| Formula | Symmetry | Case | Functional | Remark | Result |
|---|---|---|---|---|---|
| Hf2Sn2S3Se5 | Pm | neutral Se vacancy (site 4 of 5), 24-atom cell | DFT-LDA | doubtful | net spin magnetisation per cell 0.200 μ_B; largest local spin magnetic moment μ_spin 0.025 μ_B |
| ordered In0.5Al0.5Se | Cm, No. 8 | Zn atom occupying an Al lattice site (site 3 of 3), 16.7% Zn | rev-vdW-DF2+U | doubtful: the moment doesn't fit the electron count, so bands are partly filled on this k-mesh | net spin magnetisation per cell 0.828 μ_B; largest local spin magnetic moment μ_spin 0.097 μ_B |
| MoTe4Br | P-1, No. 2 | Cl atom occupying a Te lattice site (site 3 of 4), 1 in 16 | vdW-DF2 | doubtful | net spin magnetisation per cell 1 μ_B |
| ordered InP0.8As0.2 | Cm, No. 8 | neutral P vacancy defect (site 2 of 4), 30-atom cell | HSEsol | doubtful | net spin magnetisation per cell 0.000 μ_B; largest local spin magnetic moment μ_spin 0.000 μ_B |
| ordered Bi2S1.5Te1.5 | - | As atom occupying a S lattice site (3-fold site) in a sheet, 1 in 6 | revPBE+D3(BJ) | doubtful: the moment doesn't fit the electron count, so bands are partly filled on this k-mesh | net spin magnetisation per cell 0.697 μ_B; largest local spin magnetic moment μ_spin 0.086 μ_B |
| 2H-copper indium oxide | - | neutral Cu vacancy defect, 32-atom cell | DFT (PBE) | - | net spin magnetisation per cell 1 μ_B; largest local spin magnetic moment μ_spin 0.116 μ_B |
| β-silicon carbide | - | B atom occupying a C lattice site, 1 in 27 | r2SCAN meta-GGA | doubtful: the moment doesn't fit the electron count, so bands are partly filled on this k-mesh | net spin magnetisation per cell 0.790 μ_B; largest local spin magnetic moment μ_spin 0.142 μ_B |
| gallium(III) phosphide | P3m1, No. 156 | O atom occupying a P lattice site, 1 in 18 | DFT-LDA | doubtful | net spin magnetisation per cell 0.001 μ_B; largest local spin magnetic moment μ_spin 0.000 μ_B |